Within r²SCAN, ordered Ba0.5Ca0.5Pd2 (F-43m) is found to have an imaginary part of the dielectric constant due to interband transitions at 3 eV of 12 and an imaginary part of the dielectric constant due to interband transitions at 5 eV of 5.5.
Within r²SCAN, Sr3Ir3Ga8 (Immm) is found to have an imaginary part of the dielectric constant due to interband transitions at 0.5 eV of 62, an imaginary part of the dielectric constant due to interband transitions at 0.75 eV of 41, an imaginary part of the dielectric constant due to interband transitions at 1 eV of 30, an imaginary part of the dielectric constant due to interband transitions at 1.25 eV of 24, an imaginary part of the dielectric constant due to interband transitions at 1.5 eV of 21 and an imaginary part of the dielectric constant due to interband transitions at 2 eV of 16.
Hf3GeN (Cmcm) was studied in r²SCAN, where its imaginary part of the dielectric constant due to interband transitions at 3 eV equals 13 and its imaginary part of the dielectric constant due to interband transitions at 5 eV equals 9.4.
Within r²SCAN, Mg4Ca5 (C2/m) is found to have an imaginary part of the dielectric constant due to interband transitions at 0.5 eV of 84, an imaginary part of the dielectric constant due to interband transitions at 0.75 eV of 40, an imaginary part of the dielectric constant due to interband transitions at 1 eV of 23, an imaginary part of the dielectric constant due to interband transitions at 1.25 eV of 15, an imaginary part of the dielectric constant due to interband transitions at 1.5 eV of 9.0 and an imaginary part of the dielectric constant due to interband transitions at 2 eV of 6.0.
TaH2 (Fm-3m) was studied in r²SCAN, where its imaginary part of the dielectric constant due to interband transitions at 3 eV equals 18 and its imaginary part of the dielectric constant due to interband transitions at 5 eV equals 5.2.
Mo4Zr3 (I4/mmm) was studied in r²SCAN, where its imaginary part of the dielectric constant due to interband transitions at 0.5 eV equals 92, its imaginary part of the dielectric constant due to interband transitions at 0.75 eV equals 56, its imaginary part of the dielectric constant due to interband transitions at 1 eV equals 39, its imaginary part of the dielectric constant due to interband transitions at 1.25 eV equals 32, its imaginary part of the dielectric constant due to interband transitions at 1.5 eV equals 32 and its imaginary part of the dielectric constant due to interband transitions at 2 eV equals 33.
CuLaPO (P4/nmm) was studied in r²SCAN, where its imaginary part of the dielectric constant due to interband transitions at 0.5 eV equals 10, its imaginary part of the dielectric constant due to interband transitions at 0.75 eV equals 1.8, its imaginary part of the dielectric constant due to interband transitions at 1 eV equals 0.30, its imaginary part of the dielectric constant due to interband transitions at 1.25 eV equals 0.33, its imaginary part of the dielectric constant due to interband transitions at 1.5 eV equals 0.38 and its imaginary part of the dielectric constant due to interband transitions at 2 eV equals 2.7.
Cu2Pt9W (P4/mmm) was studied in r²SCAN, where its imaginary part of the dielectric constant due to interband transitions at 3 eV equals 18 and its imaginary part of the dielectric constant due to interband transitions at 5 eV equals 6.1.
Within r²SCAN, Ir5NbTi6 (Immm) is found to have an imaginary part of the dielectric constant due to interband transitions at 0.5 eV of 48, an imaginary part of the dielectric constant due to interband transitions at 0.75 eV of 42, an imaginary part of the dielectric constant due to interband transitions at 1 eV of 41, an imaginary part of the dielectric constant due to interband transitions at 1.25 eV of 42, an imaginary part of the dielectric constant due to interband transitions at 1.5 eV of 39 and an imaginary part of the dielectric constant due to interband transitions at 2 eV of 36.
Within r²SCAN, PtV6Si (Pm-3) is found to have an imaginary part of the dielectric constant due to interband transitions at 3 eV of 18 and an imaginary part of the dielectric constant due to interband transitions at 5 eV of 9.7.
Within r2SCAN+rVV10, La6CSe5 (C2/m) is found to have an imaginary part of the dielectric constant due to interband transitions at 0.5 eV of 30, an imaginary part of the dielectric constant due to interband transitions at 0.75 eV of 12, an imaginary part of the dielectric constant due to interband transitions at 1 eV of 4.4, an imaginary part of the dielectric constant due to interband transitions at 1.25 eV of 2.3, an imaginary part of the dielectric constant due to interband transitions at 1.5 eV of 1.4 and an imaginary part of the dielectric constant due to interband transitions at 2 eV of 3.0.
Within r²SCAN, Cu2ScSi (Cmcm) is found to have an imaginary part of the dielectric constant due to interband transitions at 3 eV of 10 and an imaginary part of the dielectric constant due to interband transitions at 5 eV of 8.7.
BiAu9Sr2 (R-3m) was studied in r²SCAN, where its imaginary part of the dielectric constant due to interband transitions at 0.5 eV equals 48, its imaginary part of the dielectric constant due to interband transitions at 0.75 eV equals 38, its imaginary part of the dielectric constant due to interband transitions at 1 eV equals 34, its imaginary part of the dielectric constant due to interband transitions at 1.25 eV equals 44, its imaginary part of the dielectric constant due to interband transitions at 1.5 eV equals 32 and its imaginary part of the dielectric constant due to interband transitions at 2 eV equals 19.
Within r²SCAN, Li2CuSn (F-43m) is found to have an imaginary part of the dielectric constant due to interband transitions at 3 eV of 7.2 and an imaginary part of the dielectric constant due to interband transitions at 5 eV of 6.2.
Within r²SCAN, Zn5Cu (Cm) is found to have an imaginary part of the dielectric constant due to interband transitions at 0.5 eV of 45, an imaginary part of the dielectric constant due to interband transitions at 0.75 eV of 13, an imaginary part of the dielectric constant due to interband transitions at 1 eV of 5.9, an imaginary part of the dielectric constant due to interband transitions at 1.25 eV of 5.8, an imaginary part of the dielectric constant due to interband transitions at 1.5 eV of 14 and an imaginary part of the dielectric constant due to interband transitions at 2 eV of 42.
Within r²SCAN, TiW4B6 (Cmmm) is found to have an imaginary part of the dielectric constant due to interband transitions at 0.5 eV of 78, an imaginary part of the dielectric constant due to interband transitions at 0.75 eV of 70, an imaginary part of the dielectric constant due to interband transitions at 1 eV of 60, an imaginary part of the dielectric constant due to interband transitions at 1.25 eV of 39, an imaginary part of the dielectric constant due to interband transitions at 1.5 eV of 33 and an imaginary part of the dielectric constant due to interband transitions at 2 eV of 21.
ordered Hf0.125Zr0.875 (Immm) was studied in r²SCAN, where its imaginary part of the dielectric constant due to interband transitions at 0.5 eV equals 89, its imaginary part of the dielectric constant due to interband transitions at 0.75 eV equals 61, its imaginary part of the dielectric constant due to interband transitions at 1 eV equals 47, its imaginary part of the dielectric constant due to interband transitions at 1.25 eV equals 39, its imaginary part of the dielectric constant due to interband transitions at 1.5 eV equals 30 and its imaginary part of the dielectric constant due to interband transitions at 2 eV equals 25.
Within r²SCAN, Pt3Au2In8 (Cmmm) is found to have an imaginary part of the dielectric constant due to interband transitions at 3 eV of 11 and an imaginary part of the dielectric constant due to interband transitions at 5 eV of 5.2.
Ru2MgP2 (I4/mmm) was studied in r²SCAN, where its imaginary part of the dielectric constant due to interband transitions at 0.5 eV equals 30, its imaginary part of the dielectric constant due to interband transitions at 0.75 eV equals 15, its imaginary part of the dielectric constant due to interband transitions at 1 eV equals 14, its imaginary part of the dielectric constant due to interband transitions at 1.25 eV equals 14, its imaginary part of the dielectric constant due to interband transitions at 1.5 eV equals 13 and its imaginary part of the dielectric constant due to interband transitions at 2 eV equals 12.
InNb2Hf (Imm2) was studied in r²SCAN, where its imaginary part of the dielectric constant due to interband transitions at 0.5 eV equals 71, its imaginary part of the dielectric constant due to interband transitions at 0.75 eV equals 42, its imaginary part of the dielectric constant due to interband transitions at 1 eV equals 38, its imaginary part of the dielectric constant due to interband transitions at 1.25 eV equals 34, its imaginary part of the dielectric constant due to interband transitions at 1.5 eV equals 35 and its imaginary part of the dielectric constant due to interband transitions at 2 eV equals 20.
NbSn (P213) was studied in r²SCAN, where its imaginary part of the dielectric constant due to interband transitions at 3 eV equals 16 and its imaginary part of the dielectric constant due to interband transitions at 5 eV equals 14.
Within r²SCAN, Ag2Sb3S6 (C2/m) is found to have an imaginary part of the dielectric constant due to interband transitions at 0.5 eV of 13, an imaginary part of the dielectric constant due to interband transitions at 0.75 eV of 3.1, an imaginary part of the dielectric constant due to interband transitions at 1 eV of 1.6, an imaginary part of the dielectric constant due to interband transitions at 1.25 eV of 2.3, an imaginary part of the dielectric constant due to interband transitions at 1.5 eV of 6.5 and an imaginary part of the dielectric constant due to interband transitions at 2 eV of 8.5.
Ga2Pd5Sc (I4/mmm) was studied in r²SCAN, where its imaginary part of the dielectric constant due to interband transitions at 0.5 eV equals 27, its imaginary part of the dielectric constant due to interband transitions at 0.75 eV equals 42, its imaginary part of the dielectric constant due to interband transitions at 1 eV equals 30, its imaginary part of the dielectric constant due to interband transitions at 1.25 eV equals 31, its imaginary part of the dielectric constant due to interband transitions at 1.5 eV equals 21 and its imaginary part of the dielectric constant due to interband transitions at 2 eV equals 22.
Within r²SCAN, Mg3AuZn (Imma) is found to have an imaginary part of the dielectric constant due to interband transitions at 3 eV of 7.5 and an imaginary part of the dielectric constant due to interband transitions at 5 eV of 2.3.